Computed values

When an isolated [100] nanowire with a diameter of 0.43 nm, made of cubic NiSi2 [Fm-3m, no. 225] (6 atoms per unit cell, composition Ni2Si4, T = 300 K, transport along the wire axis) is calculated with RPBE on rescaled r2SCAN geometries (remark: not checked against measurements; partly reconstructed from the ideal cut), the ballistic conductance (Fermi level shifted by -0.2 eV) is 1.20 G₀, the ballistic conductance (Fermi level shifted by -0.1 eV) is 0.882 G₀, the ballistic conductance (Fermi level shifted by +0.1 eV) is 1.35 G₀ and the ballistic conductance (Fermi level shifted by +0.2 eV) is 1.98 G₀. When an isolated [110] nanowire with a diameter of 1.98 nm, made of cubic Al [Fm-3m, no. 225] (55 atoms/cell, 300 K, I ∥ wire axis) is calculated with DFT-r2SCAN (remark: not checked against measurements), the ballistic conductance (Fermi level shifted by -0.2 eV) is 34.8 G₀, the ballistic conductance (Fermi level shifted by -0.1 eV) is 34.7 G₀, the ballistic conductance (Fermi level shifted by +0.1 eV) is 35.9 G₀ and the ballistic conductance (Fermi level shifted by +0.2 eV) is 38.7 G₀. When an isolated [111] nanowire with a diameter of 0.93 nm, made of cubic Al3Sc [Pm-3m, no. 221] (28 atoms per unit cell, composition Al21Sc7, T = 300 K, transport along the wire axis) is calculated with DFT-r2SCAN (remark: not checked against measurements; magnetic here, unlike the bulk, perhaps spuriously; another spin state competes; the k-mesh may miscount a channel), the ballistic conductance is 2.11 G₀, the ballistic conductance per cross-sectional area is 0.242 ×10¹⁵ S/m², the ratio to the bulk's ballistic conductance per area is 0.443, the ratio to the bulk's conductivity (at the same constant relaxation time) is 0.134 and the share of the ballistic conductance in the majority spin channel is 49 %. When an isolated [111] nanowire with a diameter of 0.81 nm, made of cubic IrAl [Pm-3m, no. 221] (20 atoms per unit cell, composition Al10Ir10, T = 300 K, transport along the wire axis) is calculated with DFT-r2SCAN (remark: not checked against measurements; very sensitive to the Fermi level), the ballistic conductance (Fermi level shifted by -0.2 eV) is 4.03 G₀, the ballistic conductance (Fermi level shifted by -0.1 eV) is 4.24 G₀, the ballistic conductance (Fermi level shifted by +0.1 eV) is 3.54 G₀ and the ballistic conductance (Fermi level shifted by +0.2 eV) is 1.77 G₀. When an isolated [0001] nanowire with a diameter of 1.5 nm, made of hexagonal Os [P63/mmc, no. 194] (54 atoms/cell, 300 K, I ∥ wire axis) is calculated with RPBE on rescaled r2SCAN geometries (remark: not checked against measurements; functionals differ widely on its moments; the k-mesh may miscount a channel), the ballistic conductance (Fermi level shifted by -0.2 eV) is 25.4 G₀, the ballistic conductance (Fermi level shifted by -0.1 eV) is 22.2 G₀, the ballistic conductance (Fermi level shifted by +0.1 eV) is 23.8 G₀ and the ballistic conductance (Fermi level shifted by +0.2 eV) is 25.1 G₀.